DFT results

[r²SCAN+D3(BJ)] AuSb2F12 (P-1), neutral Cu interstitial, 30-atom cell (remark: doubtful): DOS near EF (about ±0.4 eV) = 0.099 states/eV per atom, spin polarisation of the electronic states near the Fermi level = -80.76 %
[HSE06] La2Mn2CGe2 (010) surface (C2/m, monoclinic), 4.1 Å slab: calculated band gap = 0.00 eV